SCAN predicts that Hf2Pt3Si4 [P-3m1] has a ΔE_f of -0.80 eV/atom.
PET-OMat-S (machine-learned potential) gives Ga4Al3P4As3 [Imm2] a Debye temperature from elastic constants of 397.6 K.
WC gives Ba₄AsSe₃ [Pm3̄m, No. 221] a K_0 of 39 GPa.
r2SCAN predicts that TiIrSi [Pnma] (at 5 GPa) has a reflectivity R(λ = 589 nm) of 51.39 %, an index of refraction at 589 nm of 3.638, a k (589 nm) of 2.902, an index of refraction at 193 nm of 1.943 and a k (193 nm) of 2.174.
rigid-ion Morse (force field) gives Ba₃SnO₅ [P4̄3m, No. 215] (remark: doubtful: the cell is unstable against strain in DFT) a longitudinal sound velocity v_l (polycrystalline) of 3.769 km s⁻¹, a transverse acoustic velocity v_T in polycrystalline form of 1.806 km s⁻¹ and a Debye temperature from elastic constants of 216.7 K.
PBEsol gives EuAu [Cmcm] (-0.8% biaxial strain in the (001) plane) a volume of 25.5 A^3/atom.
PBEsol predicts that Pd₇Cu [I4/mmm, No. 139] has a lowest zone-center optical phonon frequency (negative if imaginary) of 104.0 cm-1.
PBEsol gives ZrPdPb [F-43m] (on the lattice of TiPdPb) a Hill shear modulus of 63.51 GPa, an isotropic Young's modulus in the Voigt–Reuss–Hill (VRH) scheme of 169.9 GPa, a C11 of 251.4 GPa, a C12 of 135.5 GPa and a C44 of 67.53 GPa.